First-principles data

When the etch step (*Ge)(*GeH)2Ge(OH) + HF(g) → (*Ge)(*GeH)GeF(OH) + *GeH2 (HF breaking the Ge-Ge chain bond) on Ge(110):H (1 H per top Ge) (in-plane cell area of 1.36 nm²) is calculated with r2SCAN+rVV10, the length of the newly formed Ge–F bond in the product is 1.78 Å and the length of the newly formed Ge–H bond in the product is 1.53 Å.